DFT results

[Hf(C5H7O2)(OH)3(H2O)] in aqueous solution, octahedral, singlet, ligand bound by 2 carbonyl O; ligand, in any protonation state: acetylacetonate | B3LYP-D4/C-PCM with 12 explicit outer waters | mean bond length from Hf to the ligand's carbonyl O 2.176 Å | average Hf–OH bond length 2.037 angstrom | Hf–water bond distance (avg.) 2.275 angstrom | number of hydrogen bonds donated to outer-sphere water molecules 4 | hydrogen-bond number N_HB (donor: outer waters, acceptor: solute) 6